We ran r2SCAN meta-GGA on ReOs3 (P63/mmc, No. 194) and found that its theoretical density is 22.21 g/cc, its decomposition energy ΔE_d (compound minus competing phases) is -26 meV per atom, its atomisation energy per atom is 7.97 eV atom⁻¹ and its total DOS at the Fermi energy is 0.54 per eV per atom.
We ran r2SCAN meta-GGA on KHf2N3 (P63/mmc, No. 194) and found that its theoretical density is 8.75 g/cc, its decomposition energy ΔE_d (compound minus competing phases) is -135 meV per atom and its atomisation energy per atom is 6.27 eV atom⁻¹.
We ran r2SCAN meta-GGA on Mn5Co4Au4Sn (Cmmm) and found that its theoretical density is 11.66 g/cc, its atomisation energy per atom is 3.90 eV atom⁻¹ and its total DOS at the Fermi energy is 0.31 per eV per atom.
When BeSiP2 (I-42d) is calculated with LAK, the theoretical density is 2.43 g/cc and the decomposition energy ΔE_d (compound minus competing phases) is -147 meV per atom.
We ran r2SCAN meta-GGA on thiospinel CuTi2S4 (Fd-3m, No. 227) and found that its theoretical density is 3.84 g/cc, its decomposition energy ΔE_d (compound minus competing phases) is -25 meV per atom, its atomisation energy per atom is 4.94 eV atom⁻¹ and its total DOS at the Fermi energy is 0.46 per eV per atom.
We ran r2SCAN meta-GGA on Cs2Rb2(BF4)2Te (R-3m, No. 166) and found that its theoretical density is 2.94 g/cc, its decomposition energy ΔE_d (compound minus competing phases) is 55 meV per atom and its atomisation energy per atom is 4.44 eV atom⁻¹.
When SrZrRu3Sn2 (P4/nmm, No. 129) is calculated with r2SCAN+rVV10, the theoretical density is 8.43 g/cc, the decomposition energy ΔE_d (compound minus competing phases) is 132 meV per atom, the atomisation energy per atom is 5.48 eV atom⁻¹ and the total DOS at the Fermi energy is 0.46 per eV per atom.
We ran r2SCAN meta-GGA on Ni2NbSn (Fm-3m) and found that its theoretical density is 9.40 g/cc, its decomposition energy ΔE_d (compound minus competing phases) is 88 meV per atom, its atomisation energy per atom is 4.95 eV atom⁻¹ and its total DOS at the Fermi energy is 0.51 per eV per atom. In the lab, it shows a density of 9.34 g/cm³ (AlCu2Mn type, powder, X-ray density).
We ran r2SCAN+rVV10 on Ni2Se3 (P-31c, No. 163) and found that its theoretical density is 6.84 g/cc, its decomposition energy ΔE_d (compound minus competing phases) is 30 meV per atom, its atomisation energy per atom is 3.92 eV atom⁻¹ and its total DOS at the Fermi energy is 0.43 per eV per atom.
When IrAl (P213, No. 198) is calculated with r2SCAN meta-GGA, the theoretical density is 13.00 g/cc, the decomposition energy ΔE_d (compound minus competing phases) is 173 meV per atom and the atomisation energy per atom is 6.22 eV atom⁻¹. Experiment gives IrAl (Pm-3m) a density of 13.709 g/cm³ (X-ray).
When CuMg11Ni12O24 (Cm, No. 8) is calculated with r2SCAN+U, the theoretical density is 5.34 g/cc and the decomposition energy ΔE_d (compound minus competing phases) is 12 meV per atom.
We ran r2SCAN meta-GGA on Ni3RhPt2 (P4/mmm, No. 123) and found that its theoretical density is 14.34 g/cc, its decomposition energy ΔE_d (compound minus competing phases) is 21 meV per atom, its atomisation energy per atom is 5.20 eV atom⁻¹ and its total DOS at the Fermi energy is 0.94 per eV per atom.
When TaNbBC (Cmcm, No. 63) is calculated with GGA-PBEsol, the theoretical density is 10.96 g/cc, the decomposition energy ΔE_d (compound minus competing phases) is 27 meV per atom and the total DOS at the Fermi energy is 0.38 per eV per atom.
When Zn2AlVN4 (Pc, No. 7) is calculated with r2SCAN meta-GGA, the theoretical density is 4.91 g/cc, the decomposition energy ΔE_d (compound minus competing phases) is -5 meV per atom and the atomisation energy per atom is 4.65 eV atom⁻¹.
When Sc2Nb2AlC2Cl (R-3m) is calculated with r2SCAN meta-GGA, the theoretical density is 4.70 g/cc, the decomposition energy ΔE_d (compound minus competing phases) is 41 meV per atom, the atomisation energy per atom is 6.11 eV atom⁻¹ and the total DOS at the Fermi energy is 0.27 per eV per atom.
When Ti16O31 (Imm2, No. 44) is calculated with r2SCAN meta-GGA, the theoretical density is 3.84 g/cc, the decomposition energy ΔE_d (compound minus competing phases) is 30 meV per atom, the atomisation energy per atom is 6.75 eV atom⁻¹ and the total DOS at the Fermi energy is 0.11 per eV per atom.
When Cu3Mg2SbO6 (C2/m, No. 12) is calculated with r2SCAN meta-GGA, the theoretical density is 5.35 g/cc, the decomposition energy ΔE_d (compound minus competing phases) is -23 meV per atom and the atomisation energy per atom is 4.58 eV atom⁻¹.
We ran r2SCAN meta-GGA on Ca2ErTaO6 (Pc, No. 7) and found that its theoretical density is 6.73 g/cc and its decomposition energy ΔE_d (compound minus competing phases) is 21 meV per atom.
When HfTi2WC4 (P63/mmc, No. 194) is calculated with r2SCAN meta-GGA, the theoretical density is 9.82 g/cc, the decomposition energy ΔE_d (compound minus competing phases) is 40 meV per atom, the atomisation energy per atom is 7.56 eV atom⁻¹ and the total DOS at the Fermi energy is 0.05 per eV per atom.
We ran r2SCAN meta-GGA on HgTi2OTe2 (P4/mmm) and found that its theoretical density is 6.31 g/cc, its decomposition energy ΔE_d (compound minus competing phases) is 24 meV per atom, its atomisation energy per atom is 4.23 eV atom⁻¹ and its total DOS at the Fermi energy is 0.03 per eV per atom.
When Zr2NbSi2 (P4/mbm, No. 127) is calculated with r2SCAN meta-GGA, the theoretical density is 6.20 g/cc, the decomposition energy ΔE_d (compound minus competing phases) is -12 meV per atom, the atomisation energy per atom is 6.34 eV atom⁻¹ and the total DOS at the Fermi energy is 0.36 per eV per atom.
When CsKIn2F6 (Pc) is calculated with r2SCAN meta-GGA, the theoretical density is 4.33 g/cc, the decomposition energy ΔE_d (compound minus competing phases) is 42 meV per atom and the atomisation energy per atom is 3.90 eV atom⁻¹.
When Cs2MgCdF6 (Fm-3m, No. 225) is calculated with r2SCAN meta-GGA, the theoretical density is 5.33 g/cc, the decomposition energy ΔE_d (compound minus competing phases) is 10 meV per atom and the atomisation energy per atom is 4.05 eV atom⁻¹.
When Ca4InBi (Pmc21) is calculated with r2SCAN+rVV10, the theoretical density is 4.15 g/cc, the decomposition energy ΔE_d (compound minus competing phases) is 11 meV per atom, the atomisation energy per atom is 3.04 eV atom⁻¹ and the total DOS at the Fermi energy is 0.03 per eV per atom.